We ran r2SCAN meta-GGA on orthorhombic copper germanate (Pmma, #51) and found that its formation energy is -1.36 eV per atom.
When ScBiO4 (Cmmm, #65) is calculated with r²SCAN+rVV10, the volume is 12.8 Å³ per atom.
We ran r2SCAN meta-GGA on double perovskite NbScBa2O6 and found that its electronic permittivity by r2SCAN is 4.76.
When AlGaAuCuTe4 (I-4, #82) (temperature: 900, bands: hse06, carriers: holes, doping: 19) is calculated with strained cells' levels (r²SCAN, without spin-orbit coupling), the holes' deformation potential is 1.8 eV.